First-principles data

DFT (PBEsol) run on β-Si3N4(0001) covered with NH2 (6.0 nm⁻²) and NH (6.0 nm⁻²), band of the wag of NH2 bonded to Hf and Si (mixed with the Si-N stretch of NH2 bonded to Hf and Si; the lower in wavenumber of 2 such; one mode per cell) at the reacting site after the step N-H* + Hf(OMe)4 → N-Hf(OMe)3* + MeOH, simulation cell of 1.5 nm² (remark: not checked against measurements; the product may have lower forms; rough, from few k-points) finished: IIR per cell (in-plane, x + y) = 590 km/mol
binary-encounter-Bethe (BEB) theory on Hartree-Fock orbitals with an ωB97M-V threshold run on gaseous RhH, name: rhodium monohydride (remark: not checked against measurements; Hartree-Fock's electronic state may differ from DFT's) finished: total cross section for ionization by electron impact at 70 eV = 6.45 Å², total cross section for ionization by electron impact at 100 eV = 6.26 Å², total cross section for ionization by electron impact at 200 eV = 5.08 Å², total cross section for ionization by electron impact at 500 eV = 3.07 Å², total cross section for ionization by electron impact at 1000 eV = 1.89 Å²
HSE06-D3(BJ)//r2SCAN+rVV10 run on β-ZrF4(100) with one added ZrF4 unit, reaction Zr(hfac)2* + F* + Hhfac(g) → Zr(hfac)3* + HF(g) at the added Zr atom (originally bonded to 6 F), cell area 1.54 nm² (remark: not checked against measurements; crowded by its periodic images) finished: reaction energy ΔE for taking up the ligand = 0.02 eV
ωB97M-V without VV10//ωB97X-D3(BJ) run on gaseous RuEt(CO)2, name: dicarbonyl(ethyl)ruthenium (remark: not checked against measurements) finished: isotropic static electronic polarizability = 13.9 Å³
transition-state theory on rev-vdW-DF2//r2SCAN+rVV10 run on Cu2O(100) slab with 5.6 bridge-bonded OH per nm² (native Cu oxide model), reaction O-H* + Ru(tmm)(CO)3 → O-Ru(CO)3(tmm·H)* (Ru(tmm)(CO)3 = tricarbonyl(trimethylenemethane)ruthenium) at a full inhibitor layer of butylphosphonic acid (bound by BuPO3H2 + OH* → PC4H10O3* + H2O; 5.6 per nm²), less one molecule per cell,, 1.43 nm² supercell, gas pressure 10 Pa (remark: not checked against measurements; from a constrained structure, not a true saddle; the reference layer relaxed to a lower form; with estimated vibrations) finished: log10 k_fwd (k_fwd in s⁻¹, adsorbed reactant) at 250 °C = -39.4
HSE06-D3(BJ)//r2SCAN+rVV10 with a CCSD(T) cluster correction run on Cl-terminated Si0.5Ge0.5(100)-(2×1) surface with one Cl per dimer atom, etch step (*Si)SiCl3 + HCl(g) → *SiH + SiCl4(g) (HCl breaking the last Si-Si back bond; once the site has reacted with 2 HCl), cell area 1.22 nm² (remark: not checked against measurements; includes the strain of a crowded layer; one random arrangement of the alloy) finished: ΔE_ads before reaction (negative if bound) = -0.17 eV, reaction energy at infinite separation of both reactants and products = -1.37 eV, energy of the adsorbed products relative to the separated reactants, before desorption = -1.89 eV, desorption energy of the volatile product = 0.52 eV
LAK on r2SCAN geometries run on a-In–Ga–Zn–O with cation ratio In:Ga:Zn = 1:3:2, Ga atom (bonded to 5 O; to 4 O without the defect; 3.29 Å from the defect) at an O vacancy (charge +2; the missing O was bonded to 1 In, 1 Ga and 1 Zn; nearest metals In at 2.4 Å, Zn at 2.4 Å, Ga at 3.2 Å, Ga at 3.3 Å and In at 3.4 Å) (remark: such values missed their lab check; a learned potential made the glass; includes a lasting rearrangement of the glass) finished: ⁷¹Ga quadrupole coupling constant (C_Q) = 12.6 MHz
r2SCAN+rVV10 run on clean tungsten (110) surface, dicarbonyl(cyclopentadienyl)cobalt adsorbed, supercell area of 1.13 nm² (remark: the adsorbed molecule has a nearly broken bond) finished: molecular adsorption energy, E(surface + molecule) − E(surface) − E(molecule) = -5.09 eV
DFT (PBEsol) run on cubic LiRuGa2 (Fm-3m) (remark: not checked against measurements) finished: total EPC strength λ = 0.682, transport electron-phonon coupling constant λtr = 0.718, Allen-Dynes logarithmic average phonon frequency = 10.6 meV
r2SCAN+rVV10 run on substrate-free ZrO2 film with a thickness of 8 cation layers, cut parallel to the (101) plane of the polar Pca21 crystal, bulk polarization along c, 1×2 supercell, OH⁻ on the positive termination and H⁺ on the negative one, each at a coverage of 3 per 74 Å² cell (remark: not checked against measurements) finished: average bond length d_avg in cation layer 1 counted from the face on the positive side of the polarization = 2.109 Å, average bond length d_avg in cation layer 2 counted from the face on the positive side of the polarization = 2.167 Å, average bond length d_avg in cation layer 3 counted from the face on the positive side of the polarization = 2.178 Å, average bond length d_avg in cation layer 4 counted from the face on the positive side of the polarization = 2.154 Å, average bond length d_avg in cation layer 5 counted from the face on the positive side of the polarization = 2.149 Å, average bond length d_avg in cation layer 6 counted from the face on the positive side of the polarization = 2.145 Å
PBE0-D3(BJ) run on gaseous ZrCp2H2 finished: shortest center-to-ligand Zr-C distance = 2.471 Å, longest Zr–C distance from central atom to ligand = 2.515 Å, interatomic distance between the central zirconium atom and the hydrogen atom of the ligand = 1.861 Å, IAO charge on the central Zr = 1.06 e, Bader charge of the central Zr atom = 2.01 e
PBEsol ΔSCF on r2SCAN+rVV10 geometries run on bare C54-TiSi2(001), Sn atom (in C2H6NSn; bonded to N, and to Si of the surface) of reacted Sn(NMe2)4 (split into C2H6NSn (on Si and Ti), 2 × C2H6N (on Ti) and C2H6N (on Si)), coverage 0.64 per nm² (remark: its lab check passed, but had no case like this; the thin slab distorts; the surface is metastable, as it has a lower form; its calibration, in a metal, may not carry over; other products may be lower) finished: Sn 3d5/2 core-level binding energy (CLBE, Fermi-level reference, aligned to one measured peak) = 485.40 eV
r2SCAN with HSE06 band edges run on hexagonal La2O3 (P-3m1), Ta in an interstitial position (remark: a lower state may be missing; a further charge may be stable) finished: highest thermodynamically stable charge state = 5 e, lowest value of q among the stable charge states = 0.00 e
RPBE + harmonic transition-state theory on rescaled r2SCAN geometries and vibrations run on Ti2N (P42/mnm), F migration by the interstitial mechanism, in the fastest direction, along [001] (remark: not checked against measurements) finished: log10 of the diffusion coefficient in m²/s at 100 °C = -8.7, log10 of the diffusion coefficient in m²/s at 400 °C = -8.0, log10 of the diffusion coefficient in m²/s at 800 °C = -7.7, diffusion activation energy Q (from the slope of the Arrhenius plot at 400 °C) = 0.11 eV, log₁₀[D₀/(m² s⁻¹)] at 400 °C = -7.2
ωB97M-V//ωB97X-D3(BJ) run on removal of one oxygen atom from an isolated RuO2F molecule to leave RuOF (remark: not checked against measurements; unsure, as CCSD(T) disagrees; a ground state's spin is unsure) finished: bond dissociation energy at 0 K = 4.29 eV
r2SCAN-D4/SMD//B3LYP-D4 run on aqueous SiF3-CH2SiH3 + OH⁻ reaction (Si-C bond broken, SiC or SiCO cluster model), plus 3 explicit H2O, etchant conc. 1 M, proceeding associatively (remark: this method missed its lab check; no saddle was found, so a constrained structure stands in for it) finished: Gibbs energy of activation for TS1 measured from the separated reactants (Si-O formation and H transfer, 25 °C) = 33.7 kJ mol⁻¹
r2SCAN molecular dynamics run on (100) surface of silicon, initially bare with p(2×2) buckled dimers, after addition of 10.2 chlorine atoms per square nanometer, one impact of a neutral 25 eV Ar atom, incident along the normal, aimed at a point 0.1 Å from the middle of the widest gap between the top atoms, on a line that passes 0.29 Å from Cl 1.1 Å below the top and 0.60 Å from Si 3.0 Å below the top, slab at 0 K, depths below the host's highest atom, negative above it (remark: one trajectory, not a mean) finished: ΔPE at 1.2 fs = -0.01 eV, ΔPE at 7.1 fs = 0.08 eV, ΔPE at 13.1 fs = 1.15 eV, ΔPE at 19.4 fs = 7.32 eV, ΔPE at 24.2 fs = 13.20 eV, ΔPE at 34.3 fs = 6.26 eV
DFT (r2SCAN) run on InGaZnO4 (P2/m), interstitial H next to interstitial O, with its cations ordered, net spin 0 μB at charge +1 and 1 μB at charge 0, in a metastable form at charge +1 (remark: one charge is never the lowest (negative U)) finished: ΔQ in the one-dimensional configuration coordinate diagram (+1/0) = 10.28 amu^½ Å, maximum atomic displacement between charge states +1 and 0 = 1.44 Å
rev-vdW-DF2 run on reaction BC* → B* + C* on Si-terminated tetragonal MoSi2(112) (remark: the saddle has no imaginary mode on a rigid slab; the surface itself rearranges) finished: dTS(B-C), breaking bond = 2.06 Å, net QTAIM charge on the adsorbate in the transition state = -3.36 e, change in forward activation energy on including zero-point energy = -0.05 eV
TASK on r2SCAN geometries run on SiGe (F-43m) with Bi on 1.56% of the Si sites (3.7×10²⁰ cm⁻³), ordered alloy, periodic array of neutral dopants, at the undoped r2SCAN lattice, no spin-orbit coupling (remark: not checked against measurements) finished: shift of the lowest split CBM level upon doping = -0.058 eV, spectral weight of the lowest CBM-derived level = 86 %, doping-induced shift of the second-lowest level of the split conduction band edge = 0.076 eV, spectral weight (split conduction band edge, 2nd-lowest level) = 9 %
ωB97M-V/C-PCM//B3LYP-D4 run on aqueous oxidation of the Si-Si bond of Si(SiH3)(PH2)(OH)-SiH3 (a cluster model of silicon with phosphorus) by HO2⁻, microsolvated by 3 additional H2O, c(etchant) = 1 mol/L, oxidation in multiple steps (remark: this method missed its lab check) finished: Gibbs free energy of association of the separated reactants into the reactant complex at 25 °C = -19.7 kJ mol⁻¹, G_rel of the 1st TS (forming Si–O bond, 25 °C, zero at separated reactants) = 12.9 kJ mol⁻¹, ΔG of the adduct intermediate with respect to the separate reactants at 25 °C = -13.5 kJ mol⁻¹, second transition-state free energy at 25 °C for silicon–oxygen bond formation with hydrogen transfer and cleavage of the Si–Si and O–O bonds, referenced to infinitely separated reactants = 11.1 kJ mol⁻¹, Gibbs free energy of the product complex relative to the separated reactants at 25 °C = -547.9 kJ mol⁻¹
ωB97M-V/SMD//B3LYP-D4 run on Ge–Ge bond cleavage in the SiGe cluster model Ge(SiH3)2(OH)-GeH3 by OH⁻ in aqueous solution, plus 3 explicit H2O, etchant conc. 1 M, proceeding associatively (remark: this method missed its lab check) finished: ΔEel(separated reactants → reactant complex) = -54.4 kJ mol⁻¹, Eel(TS1) − Eel(separated reactants) for Ge–O bond formation with H transfer = -28.3 kJ mol⁻¹, electronic energy of INT1 (adduct) relative to the isolated reactants = -38.9 kJ mol⁻¹, TS2 electronic energy referenced to the free reactants (Ge-Ge bond-breaking step) = 26.8 kJ mol⁻¹, electronic energy change from the isolated reactants to the second intermediate (bond cleaved, center bearing a new group) = -11.3 kJ mol⁻¹, ΔE(TS3, H transfer) relative to isolated reactants = 33.7 kJ mol⁻¹
RPBE//rev-vdW-DF2 run on the reaction Ta(CH3)Cl* → Ta(CH3)* + Cl* on N-terminated ε-TaN(10-11) finished: Ea from the adsorbed reactant = 0.67 eV
r2SCAN + T-matrix and Boltzmann transport run on wurtzite InN (P63mc), O on N's site, charge +1, no free-carrier scattering, 1e20 defects/cm³, averaged over directions (remark: this method missed its lab check on dopants that give free carriers; the defect's scattering is probably a little low) finished: 200 K lattice thermal conductivity = 155 W m-1 K-1, 400 K lattice thermal conductivity = 70.4 W m-1 K-1, 600 K lattice thermal conductivity = 44.0 W m-1 K-1
rev-vdW-DF2 run on cyclo-C(CH2CH3)(SiCl)CHCHCHCH_ads at the Ni/Si-terminated NiSi(111) surface (remark: the surface itself rearranges; some starts fell apart, so it may be short-lived) finished: net Bader charge of the adsorbate = -1.11 e, work function change upon adsorption at one adsorbate per 1.16 nm² = -0.34 eV, highest adsorbate normal-mode frequency (harmonic approximation) = 3104 cm⁻¹
DFT (r2SCAN) run on amorphous In-Ga-O with In:Ga = 1:1, In atom (neighbours O at 2.07, 2.10, 2.13, 2.19, 2.20 and 2.30 Å; nearest metal In at 3.17 Å; 2.67 Å from the defect) at interstitial H (charge 0; as H on metal; nearest metals Ga at 1.9 Å, Ga at 2.5 Å, In at 2.7 Å, Ga at 2.7 Å and In at 2.7 Å) (remark: a learned potential made the glass; this form is never the stable one in HSE06) finished: l = 0 component of the spin population in the atom's PAW augmentation sphere = -0.002 electrons, p spin population ρp inside the atom's PAW sphere = -0.002 electrons, atomic d spin population ρd within the PAW radius = 0.001 electrons
DFT (r2SCAN) run on cubic BiPtTe (P2_13), r2SCAN-optimized geometry (remark: without dispersion, so weakly bound layers or chains may lie too far apart) finished: G/A (ballistic) across (001) = 0.401 ×10¹⁵ S/m², G/A (ballistic) across (110) = 0.373 ×10¹⁵ S/m², G/A (ballistic) across (111) = 0.377 ×10¹⁵ S/m²
RPBE//rev-vdW-DF2 run on bond scission of adsorbed CH3NC(CH2)NCH3 that gives CH3NC(CH2)NCH2* and H* on ruthenium (10-11) finished: Ea from the adsorbed reactant = 0.73 eV
r2SCAN+rVV10//rev-vdW-DF2 run on surface reaction SiHCl3_ads → SiCl3_ads + H_ads on CoSi(100), Co/Si termination (remark: not checked against measurements; a pose with a barely broken bond is lower; the slab's lower magnetic state isn't used) finished: reaction energy at infinite separation of the adsorbed species = -0.49 eV
r2SCAN+rVV10 run on polar orthorhombic (Pca21) ZrO2 with Y on 12.5% of the cation sites, Ce on 6.25% of the cation sites and compensating vacancies on 3.12% of the O sites, stress-free, one quasi-random Zr26Y4Ce2O62 cell (remark: not checked against measurements; the polar phase is strongly distorted) finished: average ion-clamped dielectric constant ε∞ = 5.01
r2SCAN+rVV10//rev-vdW-DF2 run on detachment of CH2 from surface-bound Hf(CH2), with both CH2 and Hf staying adsorbed, on Hf/N-terminated HfN(100) (remark: the same calculation in rev-vdW-DF2 missed its lab check; the program warned about an electronic state) finished: Ea from the adsorbed reactant = 1.94 eV
ωB97M-V//PBE0-D3(BJ) run on gas-phase reaction Rh(Me-amd)(C2H4)2 + H2 → RhH(C2H4)2 + HMe-amd, Me-amd: N,N'-dimethylacetamidinato (remark: not checked against measurements) finished: heat of reaction at 298 K (ΔH, negative if exothermic) = 86.3 kJ mol⁻¹, reaction Gibbs free energy at 298 K and 1 bar = 67 kJ mol⁻¹, reaction Gibbs free energy at 500 K and 1 bar = 53 kJ mol⁻¹, reaction Gibbs free energy at 700 K and 1 bar = 40 kJ mol⁻¹